DFT results

Ba2InO3Cl in P4/nmm by HSE → computed minimum direct band gap 4.19 eV
Ba2TeF2 in I4/mmm by r2SCAN+rVV10 → V/N 26.4 Å³/atom
BaAl2SiTe6 in P1 by r2SCAN+rVV10 → E_f -0.74 eV atom⁻¹
AgPbF6 in P-1 by r²SCAN → density 5.81 g/cm3, cohesion energy 3.15 eV atom⁻¹
MgZn2S3 in Cmc21 by r²SCAN → density 3.38 g/cm3, energy relative to competing phases 17 meV/atom, cohesion energy 3.45 eV atom⁻¹
RbCoS2 in I-4m2 by r²SCAN → V/N 23.1 Å³/atom
Sr2PtTiO6 in I4/m by HSE → magnetic moment 0.00 μ_B/atom
CaBeB in P63/mmc by r²SCAN → E_f 0.19 eV atom⁻¹